rhombohedral YRu2NiGa4 in R-3m by r²SCAN+rVV10 -> atomic volume 15.7 A^3/atom
monoclinic NiAu2 in C2/m, at 8 GPa by r2SCAN (remark: doubtful) -> atomic volume 14.6 A^3/atom
hexagonal WMo3S4Te4 in P-6m2 by HSE06+D3(BJ) (remark: doubtful: it includes the strain energy of another functional's geometry) -> formation enthalpy -0.58 eV/atom
monoclinic Cd2Al2SiGeO8F2 in C2 by r2SCAN -> atomic volume 10.9 A^3/atom
perovskite CdTiO3 in Pnma, +1.6% uniaxial strain along [001], other dimensions held by HSE06 -> threshold energy for strong absorption (10 per micrometer) 3.989 eV, reflectivity at 589 nm 17.69 %, 589 nm refractive index 2.452, optical extinction coefficient at a wavelength of 589 nm 0.000, 193 nm refractive index 1.904, optical extinction coefficient at a wavelength of 193 nm 1.123
orthorhombic NbWCu2Al4 in C222, P-4m2 order by r²SCAN+SOC (remark: doubtful: it includes the strain energy of another functional's geometry) -> energy relative to the ordered C2 structure 6.401 meV/atom
cubic SiC2N4 in Pn-3m, +3.6% biaxial strain in the (111) plane by PBEsol (remark: doubtful: two programs disagree under PBEsol) -> elastic strain energy 4.695 meV/atom
trigonal GaAlNAs in P3m1 by LAK -> average DOS within approximately ±0.2 eV of the Fermi level 0.098 states/eV per atom
trigonal CdZnTe2 in P3m1 by r2SCAN -> atomic volume 31.9 A^3/atom
PbNb2O6 in Pmma by BLYP -> computed Eg (direct) 2.447 eV
LaIrPd in Imma, +4.5% biaxial strain in the (001) plane by HSE06 -> average DOS within approximately ±0.2 eV of the Fermi level 0.453 states/eV per atom, elastic strain energy 25.80 meV/atom, avg. in-plane stress (+ = tension) 4.439 GPa
NbVN2 in Pmm2 by PBEsol -> formation enthalpy -1.32 eV/atom
monoclinic C3Cl3BrN2S3 in P2_1/m by HSE06+D3(BJ) -> computed Eg (direct) 2.686 eV
tetragonal Ti5WCo4 in P4/mmm, at 4 GPa by PBEsol -> stiffness matrix element C33 331.5 GPa, stiffness matrix element C44 62.75 GPa, VRH Poisson's ratio 0.376, longitudinal sound velocity vl (polycrystalline) 5.844 km/s, aggregate shear-wave velocity VS 2.605 km/s, Debye temperature from elastic wave velocities 372.3 K
C7H9NO2S in P1, at 2 GPa by HSE06+D3(BJ) -> computed Eg (direct) 4.925 eV
tetragonal Sr2NiSeO6 in I4/m, on the lattice of Sr2NiTeO6 by LDA+U -> net spin moment 0.20 μB per atom
ScSn2N3 in P-3m1 by PBEsol (remark: without LO-TO splitting) -> highest-frequency Γ mode without LO–TO splitting 504 cm-1
B2 IrAl, +0.75% biaxial strain in the (111) plane by SCAN+rVV10 -> elastic strain energy 3.616 meV/atom, avg. in-plane stress (+ = tension) 4.178 GPa
tetragonal Nb2MoRu in P4/mmm by PET-MAD-S 1.6 (machine-learned potential) -> atomic volume 16.3 A^3/atom
monoclinic GeH4 in C2/c, at 2 GPa by r²SCAN+rVV10 -> computed band gap Eg 5.27 eV
rhombohedral CdInBiTe in R3m, on the lattice of CdInSbTe by LDA -> stiffness matrix element C44 13.63 GPa, VRH Poisson's ratio 0.374, longitudinal sound velocity vl (polycrystalline) 3.297 km/s, aggregate shear-wave velocity VS 1.480 km/s, Debye temperature from elastic wave velocities 154.5 K
InAlWO6 in P-31c, +2.4% biaxial strain in the (11-20) plane by LAK -> computed band gap Eg 3.18 eV
tetragonal V4Pt5Pd in P4/mmm by MS1 -> computed band gap Eg 0.00 eV
trigonal Bi2S3 in P31c by PBEsol -> computed band gap Eg 0.46 eV; vs experiment: Bi2S3 (phase not stated): band gap 1.3 eV (direct, approximate)